Computed values

Task: estimate the r²SCAN result for an Al atom occupying a Sc lattice site (AlSc) in bixbyite scandium oxide (Sc site type: 6 × O at mean 2.12 Å, spin polarization 0 μB at q = 0 and 1 μB at q = -1) (remark: one charge would lose its carrier to a band; such energies were too low in their lab check).
Answer: vertical absorption energy for exciting an electron from the defect at charge -1 to the conduction band 0.85 eV and vertical emission energy for recombination of a valence band hole with the defect in charge state -1 3.58 eV

Task: estimate the HISS result for a F atom occupying an O lattice site (FO) in wurtzite beryllium oxide (net spin moment: 1 μB for charge -2, 0 μB for charge -3, metastable defect configuration for charge -3) (remark: one charge is never the lowest (negative U); such values missed their lab check).
Answer: vertical absorption energy for exciting an electron from the defect at charge -3 to the conduction band 2.96 eV and vertical emission energy for recombination of a valence band hole with the defect in charge state -3 7.89 eV

Task: estimate the HISS result for the O-H pair (O<sub>i</sub>–H<sub>i</sub>) in beta-gallium oxide (net spin moment: 0 μB for charge +1, 1 μB for charge 0) (remark: a lower electronic state was found; one charge is never the lowest (negative U); such values missed their lab check).
Answer: vertical absorption energy for exciting an electron from the defect at charge 0 to the conduction band 5.39 eV